Q: What does GGA-PBEsol give for cubic Pr-Au-Cd compound PrAu2Cd in No. 225 (biaxial ε∥ = +0.75%, (001) plane) (remark: not the ground state)?
A: The density of states within about 0.2 eV of the Fermi energy is 2.625 states/eV per atom, the Fermi-surface average of vF is 1.399 10⁵ m/s, the spin polarization near the Fermi level is 75.12 %, the highest spin magnetic moment among all atomic sites is 1.971 Bohr magnetons, the elastic strain energy is -1.192 meV/atom and the average in-plane stress (σxx + σyy)/2 (tensile > 0) is 0.550 GPa.

Q: What does DFT-LDA give for rhombohedral Cd2AsI in No. 166?
A: The density of states within about 0.2 eV of the Fermi energy is 0.255 states/eV per atom and the Fermi-surface average of vF is 5.824 10⁵ m/s.

Task: estimate the rSCAN result for tetragonal zirconium vanadium nitride (ZrV2N3) in No. 139.
Answer: density of states within about 0.2 eV of the Fermi energy 0.627 states/eV per atom

Q: What does revTPSS give for rhombohedral SnGe7Si2 in No. 160 (biaxial ε∥ = +2%, (0001) plane) (remark: doubtful)?
A: The density of states within about 0.2 eV of the Fermi energy is 0.038 states/eV per atom.

Task: estimate the WC result for orthorhombic mercury silver phosphide (Hg3Ag3P2) in No. 47.
Answer: density of states within about 0.2 eV of the Fermi energy 0.381 states/eV per atom

Task: estimate the DFT-LDA result for hexagonal nickel(II) sulfide.
Answer: density of states within about 0.2 eV of the Fermi energy 0.604 states/eV per atom

Q: What does GGA-PBEsol give for Mo2N in I41/amd (+2.4% biaxial strain in the (001) plane)?
A: The density of states within about 0.2 eV of the Fermi energy is 0.672 states/eV per atom, the elastic strain energy is 21.13 meV/atom and the average in-plane stress (σxx + σyy)/2 (tensile > 0) is 11.59 GPa.

Q: What does vdW-DF give for MnPTe3 in C2/m?
A: The density of states within about 0.2 eV of the Fermi energy is 0.376 states/eV per atom and the highest spin magnetic moment among all atomic sites is 2.823 Bohr magnetons.

Task: estimate the GGA-PBEsol result for Pt2Ru2GeSi3 in Pm (remark: doubtful).
Answer: density of states within about 0.2 eV of the Fermi energy 0.112 states/eV per atom

Q: What does GGA-PBEsol give for monoclinic calcium tantalum palladium phosphide (CaTaPd4P4) in No. 12?
A: The density of states within about 0.2 eV of the Fermi energy is 0.242 states/eV per atom.

Task: estimate the vdW-DF-C09 result for tetragonal tin cadmium sulfide (SnCdS2) in No. 123 (lattice fixed to that of SnGeS2).
Answer: density of states within about 0.2 eV of the Fermi energy 0.176 states/eV per atom

Task: estimate the GGA-PBE result for Ti3P2S3 in P-62m (-1.5% biaxial strain in the (0001) plane).
Answer: density of states within about 0.2 eV of the Fermi energy 0.299 states/eV per atom, elastic strain energy 7.383 meV/atom and average in-plane stress (σxx + σyy)/2 (tensile > 0) -4.683 GPa

Q: What does r2SCAN+rVV10 give for hexagonal NbMoS2Se2 in No. 187?
A: The density of states within about 0.2 eV of the Fermi energy is 0.523 states/eV per atom.

Task: estimate the WC result for tetragonal V-Ir-Cu compound V2Ir3Cu3 in No. 115 (under an applied pressure of 15 GPa).
Answer: density of states within about 0.2 eV of the Fermi energy 0.940 states/eV per atom

Task: estimate the revPBE result for Ta2InC in P63/mmc.
Answer: density of states within about 0.2 eV of the Fermi energy 0.419 states/eV per atom

Task: estimate the GGA-PBEsol result for rhombohedral tantalum niobium molybdenum carbide (Ta2Nb2MoC5) in No. 166 (biaxial ε∥ = +3%, (0001) plane).
Answer: density of states within about 0.2 eV of the Fermi energy 0.444 states/eV per atom

Task: estimate the DFT-LDA result for CuAsTe2 in R3m (at 4 GPa).
Answer: density of states within about 0.2 eV of the Fermi energy 0.548 states/eV per atom and Fermi-surface average of vF 6.930 10⁵ m/s

Task: estimate the GGA-PBE result for CoPt2Ni in Pmmm.
Answer: density of states within about 0.2 eV of the Fermi energy 1.151 states/eV per atom, Fermi-surface average of vF 3.106 10⁵ m/s, spin polarization near the Fermi level -59.81 % and highest spin magnetic moment among all atomic sites 2.055 Bohr magnetons

Q: What does GGA-PBEsol give for orthorhombic Sn2CSi in No. 25?
A: The density of states within about 0.2 eV of the Fermi energy is 0.464 states/eV per atom and the Fermi-surface average of vF is 6.042 10⁵ m/s.

Task: estimate the r²SCAN result for rhombohedral Ag-Cu-Sn compound AgCu2Sn in No. 166 (under an applied pressure of 1.5 GPa).
Answer: density of states within about 0.2 eV of the Fermi energy 0.215 states/eV per atom

Task: estimate the LDA (VWN) result for Ti2AlC MAX phase in P63/mmc (at 12 GPa).
Answer: density of states within about 0.2 eV of the Fermi energy 0.349 states/eV per atom

Task: estimate the r²SCAN result for rhombohedral In2PBi in No. 160.
Answer: density of states within about 0.2 eV of the Fermi energy 0.114 states/eV per atom

Q: What does GGA-PBE give for tetragonal vanadium molybdenum sulfide (VMoS5) in No. 107?
A: The density of states within about 0.2 eV of the Fermi energy is 0.675 states/eV per atom.

Task: estimate the r²SCAN result for BiRuO3 in R3c (-3.6% biaxial strain in the (0001) plane).
Answer: density of states within about 0.2 eV of the Fermi energy 0.680 states/eV per atom, elastic strain energy 22.19 meV/atom and average in-plane stress (σxx + σyy)/2 (tensile > 0) -6.668 GPa

Task: estimate the r²SCAN result for cubic tin germanide (Sn7Ge) in No. 215 (biaxial ε∥ = -1.5%, (110) plane).
Answer: density of states within about 0.2 eV of the Fermi energy 0.054 states/eV per atom

Task: estimate the WC result for cubic V-Mn-Sn compound VMn2Sn in No. 225 (remark: doubtful).
Answer: density of states within about 0.2 eV of the Fermi energy 0.638 states/eV per atom, Fermi-surface average of vF 2.222 10⁵ m/s, spin polarization near the Fermi level -89.01 % and highest spin magnetic moment among all atomic sites 0.826 Bohr magnetons

Q: What does PBE+D3 give for Ag2CuSb in Pmn21?
A: The density of states within about 0.2 eV of the Fermi energy is 0.246 states/eV per atom.

Q: What does r²SCAN give for cubic W-Rh-Cd compound WRhCd2 in No. 225 (lattice fixed to that of MnRhCd2)?
A: The density of states within about 0.2 eV of the Fermi energy is 1.969 states/eV per atom and the Fermi-surface average of vF is 1.507 10⁵ m/s.

Task: estimate the LAK result for tetragonal chromium iron carbide (Cr2Fe2C) in No. 123 (+2% axial strain in the [001] direction) (remark: doubtful: the average over energy may be far from the value at the Fermi level itself, and can even change the other way).
Answer: density of states within about 0.2 eV of the Fermi energy 0.841 states/eV per atom

Task: estimate the GGA-PBEsol result for trigonal mercury zinc bismuth bromide (HgZnBiBr) in No. 156.
Answer: density of states within about 0.2 eV of the Fermi energy 0.190 states/eV per atom and Fermi-surface average of vF 3.509 10⁵ m/s

Task: estimate the optB88-vdW result for hexagonal niobium diboride.
Answer: density of states within about 0.2 eV of the Fermi energy 0.361 states/eV per atom and Fermi-surface average of vF 8.002 10⁵ m/s

Task: estimate the GGA-PBE result for tetragonal titanium vanadium oxide (TiVO4) in No. 119 (biaxial ε∥ = +2.25%, (110) plane).
Answer: density of states within about 0.2 eV of the Fermi energy 0.523 states/eV per atom, spin polarization near the Fermi level 96.65 % and highest spin magnetic moment among all atomic sites 0.971 Bohr magnetons